crystal; case; method; remark; result
aqueous [La(HO2)2(OH)(H2O)3]; "roughly dodecahedral, singlet, ligand bound by 2 O and 2 OH, protonated at coordinated O ×2; ligand, in any protonation state: peroxide"; B3LYP-D4/C-PCM with no outer waters; -; "distance from La to the nearest O donor atom of the ligand 2.414 Å; longest lanthanum–oxygen bond length to the ligand 2.426 Å; shortest bond length from La to the ligand's OH 2.637 Å; longest bond length from La to the ligand's OH 2.647 Å; r(La-OH) 2.467 Å; length of the shortest La–OH₂ bond 2.633 Å"
fluorinated m-HfO₂(-111), F areal density 18.3 × 10¹⁴ cm⁻²; "reaction Hf(acac)* + 3 F* → Hf vacancy + HfF3(acac)(g) at a top Hf atom (originally bonded to 6 F; already out on the surface, 6.3 Å from its lattice site), in a rebuilt form of the surface, 1.31 nm² cell"; HSE06-D3(BJ)//r²SCAN+rVV10; "not checked against measurements; the surface has many rebuilt forms, and lower ones may exist; the surface is metastable, as it has a lower form"; etch product desorption energy 3.24 eV
interstitial hydrogen near the interfaces of Si₃N₄ with the two polar faces of GaN; 4.9 Å into the GaN from interface 2, the N face, (000-1), of GaN against Si3N4, bonded to 1 N at charge +1, bonded to 3 Ga at charge -1, Fermi level at the VBM of GaN, against H2 molecules; HISS; "one site in one model; not checked against measurements"; "formation energy, charge state +1 -1.92 eV; formation energy, charge state 0 3.13 eV; formation energy, charge state -1 5.54 eV"
hydrogen interstitial in a-SnO₂; charge -1, as a hydroxyl whose O is bonded to Sn at 2.00 Å, Sn at 2.06 Å, with the next O 1.42 Å from H; r2SCAN; "a learned potential made the glass; this method's wavenumbers just missed their lab check"; "O-H stretching vibration wavenumber without anharmonic correction 2382 1/cm; O–H distance 1.034 Å; Bader charge of H 0.65 e"
amorphous GeS₂ network; one Cl2 molecule, at one cell's bottleneck, centred 2.29 Å from the nearest atom of the undisturbed glass, closest contact Cl to S 2.82 Å; transition-state theory on r²SCAN+rVV10; "not checked against measurements; a learned potential made the glass; may hold only below about 10^3 Pa; for the intact gas, which may also react with the glass; uncertain by an order of magnitude or more; a real film may be far more permeable"; log10 permeability coefficient (mol m⁻¹ s⁻¹ Pa⁻¹) for that cell at 25 °C, dilute gas -33.7
wurtzite CdSe (P63mc) with I on 1.39% of the Se sites (2.4×10²⁰ cm⁻³); periodic array of neutral dopants, at the undoped r2SCAN+rVV10 lattice, no spin-orbit coupling; r2SCAN; not checked against measurements; free electrons per dopant 1
dissociation step Mo(NH₃)(CO)₆(ad) → Mo(NH₃)(CO)₅(ad) + CO(ad) on β-Mo₂N(001) with mixed Mo/N termination; -; harmonic transition-state theory on rev-vdW-DF2; "this method missed its lab check on barriers; the path may rise further; only an estimate, as no saddle converged"; "log₁₀ of the forward rate constant k_f (s⁻¹) at 200 °C 12.2; log₁₀ of the forward rate constant k_f (s⁻¹) at 300 °C 12.2; log₁₀ of the forward rate constant k_f (s⁻¹) at 400 °C 12.2; 300 °C reverse rate constant per site at unit coverages, log10(k/s⁻¹) -11.6"
Co(CH₂CHCH₂)(CO)₃ + CH₃CH(CH₃)OH → Co(CH₃CH(CH₃)O)(CO)₃ + CH₃CHCH₂ (protonolysis, gas phase); -; ωB97X-D3(BJ); -; "molar activation entropy from infinitely separated reactants along the singlet reaction path at 1 bar and 298 K -185.2 J/(mol K); ZPE correction to the singlet barrier height measured from the isolated reactants -10.7 kJ mol⁻¹"
α-cristobalite SiO2(101) with 4.9 single silanols per nm²; "band of the rock of CH2 bonded to two C (the lower in wavenumber of 2 such; one mode per cell) at the reacting site after the step Ru(chd)(CO)3 → Ru(chd)(CO)2* + CO (chd = 1,3-cyclohexadiene), 1.6 nm² cell"; r²SCAN+rVV10; the product may have lower forms; assigned motion's contribution to the vibrational band 79 %
the reaction CH3N(CH)CH2* → CH3N(CH)CH* + H* on Pt(111); -; optB88-vdW//rev-vdW-DF2; not checked against measurements; reaction energy with each species adsorbed separately 0.13 eV
ZnTe:Ga (F-43m, N_Ga = 5.6×10²⁰ cm⁻³, 3.12% of Zn sites); periodic array of neutral dopants, at the undoped r2SCAN+rVV10 lattice, no spin-orbit coupling; TASK on r²SCAN geometries; not checked against measurements; "magnetic moment per dopant atom 1 Bohr magnetons; Ga local moment 0.32 Bohr magnetons; magnetic moment on the atoms neighboring Ga 0.39 Bohr magnetons"
(111)-oriented bixbyite In₂O₃ with a bare surface; "C atom (bonded to 2 H, N and C; C-N 1.48 Å, C-C 1.52 Å) of intact adsorbed Hf(NEtMe)4, coverage 0.56 per nm²"; PBEsol ΔSCF on r²SCAN+rVV10 geometries; not checked against measurements; C 1s BE shift from C with 2 H, N and C as bonded neighbors in TEMAH vapor 0.27 eV